{"formula": "PdFe₅Pt", "sg": "Cm, no. 8", "xc": "SCAN+rVV10", "remark": "doubtful: it includes the strain energy of another functional's geometry", "formation enthalpy [eV/atom]": -0.19}